## Si (silicon) (space group Fd-3m), substitutional Sn on the Si site at the interstitial-type Frank partial dislocation, Burgers vector 1/3⟨111⟩, line along ⟨110⟩, fault plane (111), core structure: 5/7 ring, with every atom fourfold, one defect per 15.4 Å of line
r²SCAN results
remark: this method missed its lab check
defect–dislocation binding energy for q = 0, positive for attraction: 0.68 eV

## GaAs (gallium arsenide) (space group F-43m), Fe substituting for Ga at the As core of a 30° Shockley partial, Burgers vector 1/6⟨112⟩, line along ⟨110⟩, glide plane (111), core structure: glide set, with its core atoms paired along the line, one defect per 16.0 Å of line
r²SCAN results
remark: this method missed its lab check in Si; includes the potential of a charged line, which depends on the cell
defect–dislocation binding energy at E_F = E_V + 0.1 eV, positive for attraction: 0.25 eV
defect–dislocation binding energy at E_F = E_V + 0.65 eV, positive for attraction: 0.55 eV

## SiC (silicon carbide) (space group P6_3mc), interstitial hydrogen at the basal 90° Shockley partial with an carbon core, 4H polytype, Burgers vector 1/3⟨1-100⟩, line along ⟨11-20⟩, glide plane (0001), core structure: glide set, with the single-period reconstruction, one defect per 12.3 Å of line
r²SCAN results
remark: this method missed its lab check in Si; the clean core has a lower form, which was corrected for
defect–dislocation binding energy at E_F = E_V + 0.51 eV, positive for attraction: 1.47 eV
defect–dislocation binding energy at E_F = E_V + 2.07 eV, positive for attraction: 2.01 eV

## Mo (space group Im-3m), interstitial N at the 1/2⟨111⟩ 71° mixed dislocation, Burgers vector 1/2⟨111⟩, line along ⟨111⟩, glide plane (110), one defect per 8.1 Å of line
r²SCAN on PBEsol geometries results
remark: this method missed its lab check in other metals
binding energy to the dislocation (positive = attractive): 1.55 eV